Simulation summary

[PBEsol] Ca1 Ge2 O9 Sn2 (C2): formation energy = -1.9 eV/atom
[PBEsol] Ca2 Mo1 N3 (P-1): formation energy = -1.0 eV/atom